DFT results

RhCaF₆ in R3̄, no. 148 by r²SCAN -> formation energy -2.68 eV/atom
GaNiTa in F4̄3m, no. 216 by RPA@r2SCAN -> formation energy -0.35 eV/atom
Cu₃FeZr₄ in Pmmm, no. 47 by MACE-MPA-0 (machine-learned potential) -> formation energy -0.14 eV/atom
Pt₃HgMgSi in R3m, no. 160 by r²SCAN -> formation energy -0.58 eV/atom
Al5PtPd2 in I4/mmm by rev-vdW-DF2 -> formation energy -0.66 eV/atom
Ga₂CuTe₄ in P4̄2m, no. 111 by PET-MAD-S 1.6 (machine-learned potential) -> formation energy -0.33 eV/atom
Ni5Cu3 in Cmmm by GAM -> formation energy 0.05 eV/atom
InHg₂CuSe₄ in Cm, no. 8 by LDA (remark: doubtful: it includes the strain energy of another functional's geometry) -> formation energy -0.24 eV/atom
C₁₂H₁₂N₂Te₂ in P1̄, no. 2 by LDA (remark: doubtful: it includes the strain energy of another functional's geometry) -> formation energy -0.04 eV/atom
cubic barium lead oxide in Pm3̄m, no. 221 by MS-B86bl -> formation energy -1.56 eV/atom
InHSe in P1̄, no. 2 by PBEsol+D3 (remark: doubtful: it includes the strain energy of another functional's geometry) -> formation energy -0.30 eV/atom
Ir₇Ge in Fm3̄m, no. 225 by SCAN+rVV10 (remark: doubtful: it includes the strain energy of another functional's geometry) -> formation energy 0.03 eV/atom